The reaction Hf(OtBu)4 → Hf(OtBu)3* + OtBu* (Hf(OtBu)4 = tetrakis(tert-butoxo)hafnium) on bare TiN(100) slab (1.78 nm² periodic slab, gas held at 10 Pa) was studied in transition-state theory on r2SCAN+rVV10 (remark: this method missed its lab check on sticking probabilities; crowded by its periodic images; the product can fall back, so it assumes a further step that takes 1 s), where its log10 of the net rate per site in s⁻¹, ignoring competing reactions (150 °C) equals -10.5, its log10 of the net rate per site in s⁻¹, ignoring competing reactions (250 °C) equals -8.1, its log10 of the net rate per site in s⁻¹, ignoring competing reactions (350 °C) equals -6.5 and its log10 of the net rate per site in s⁻¹, ignoring competing reactions (450 °C) equals -5.3.
Within transition-state theory on r2SCAN+rVV10, the reaction Hf(MeCp)2Me2 → Hf(MeCp)Me2* + MeCp* (Hf(MeCp)2Me2 = dimethylbis(methylcyclopentadienyl)hafnium) at a full inhibitor layer of butanethiol (bound by BuSH → C4H9S* + ½ H2; 5.7 per nm²), less one molecule per cell, on bare Ru(0001) (1.57 nm² cell, gas at 10 Pa) (remark: not checked against measurements; from a constrained structure, not a true saddle; the final products' energy is unknown; with estimated vibrations) is found to have a log10 of the net rate per site in s⁻¹, ignoring competing reactions (150 °C) of -58.0, a log10 of the net rate per site in s⁻¹, ignoring competing reactions (250 °C) of -47.4 and a log10 of the net rate per site in s⁻¹, ignoring competing reactions (350 °C) of -40.2.
Within transition-state theory on r2SCAN+rVV10, the reaction TaCl5 → TaCl4* + Cl* at a full inhibitor layer of aniline (bound by aniline → C6H6N* + ½ H2; 2.7 per nm²), less one molecule per cell, on bare (110) face of tungsten (1.48 nm² periodic slab, gas held at 10 Pa) (remark: not checked against measurements; the product can fall back, so it assumes a further step that takes 1 s; with estimated vibrations) is found to have a log10 of the net rate per site in s⁻¹, ignoring competing reactions (250 °C) of -4.0, a log10 of the net rate per site in s⁻¹, ignoring competing reactions (400 °C) of -3.1 and a log10 of the net rate per site in s⁻¹, ignoring competing reactions (550 °C) of -2.5.
Within transition-state theory on rev-vdW-DF2//r2SCAN+rVV10, the reaction Cl* + Hf(OtBu)4 → OtBu* + HfCl(OtBu)3 (Hf(OtBu)4 = tetrakis(tert-butoxo)hafnium) on chlorinated (-111) surface of monoclinic HfO2 with terminal and bridging Cl coverages of 2.3 and 6.9 nm⁻², respectively (1.31 nm² periodic slab, gas held at 10 Pa) (remark: this method missed its lab check on sticking probabilities; a higher saddle may lie on the way; crowded by its periodic images; includes the strain of a crowded layer) is found to have a log10 of the net rate per site in s⁻¹, ignoring competing reactions (150 °C) of -24.0, a log10 of the net rate per site in s⁻¹, ignoring competing reactions (250 °C) of -20.7, a log10 of the net rate per site in s⁻¹, ignoring competing reactions (350 °C) of -18.4 and a log10 of the net rate per site in s⁻¹, ignoring competing reactions (450 °C) of -16.8.
The reaction O-H* + Co(iPr-amd)2 → O-Co(iPr-amd)* + HiPr-amd (Co(iPr-amd)2 = bis(N,N'-diisopropylacetamidinato)cobalt) on methyl-functionalized amorphous SiO2 (model of SiOCH) with 2.8 Si-CH3/nm² and 1.4 OH/nm² (1.45 nm² periodic slab, gas held at 10 Pa) was studied in transition-state theory on rev-vdW-DF2//r2SCAN+rVV10 (remark: this method missed its lab check on sticking probabilities; one patch of a glass that a learned potential made; the slab may have a lower form), where its log10 of the net rate per site in s⁻¹, ignoring competing reactions (150 °C) equals 3.7, its log10 of the net rate per site in s⁻¹, ignoring competing reactions (250 °C) equals 2.2, its log10 of the net rate per site in s⁻¹, ignoring competing reactions (350 °C) equals 1.1 and its log10 of the net rate per site in s⁻¹, ignoring competing reactions (450 °C) equals 0.4.
The reaction MoCl5 → MoCl5* (between the inhibitors) at a full inhibitor layer of aniline (bound by aniline → C6H6N* + ½ H2; 3.7 per nm²) on bare (110) face of copper (1.08 nm² periodic slab, gas held at 10 Pa) was studied in transition-state theory on optB88-vdW//r2SCAN+rVV10 (remark: not checked against measurements; each molecule is taken to wait as the bound ion; from a constrained structure, not a true saddle; the adsorbed precursor is ionized, so this holds only at about one per cell; the product can fall back, so it assumes a further step that takes 1 s; the top may be a constrained point on the way into the layer; with estimated vibrations), where its log10 of the net rate per site in s⁻¹, ignoring competing reactions (250 °C) equals -3.5, its log10 of the net rate per site in s⁻¹, ignoring competing reactions (400 °C) equals -5.8 and its log10 of the net rate per site in s⁻¹, ignoring competing reactions (550 °C) equals -7.4.